Calculated properties

Calculations on an O monovacancy next to 2 La substituted for 2 Hf near the interface of amorphous In2O3 capped with amorphous HfO2 (5.4 Å into the amorphous HfO2 from interface 1) with HISS (remark: one site in one model; a metastable level in HSE06; the same calculation in HSE06 missed its lab check) yield a transition level above valence band of amorphous In2O3 (+2/+1) of 2.41 eV and a transition level above valence band of amorphous In2O3 (+1/0) of 0.76 eV.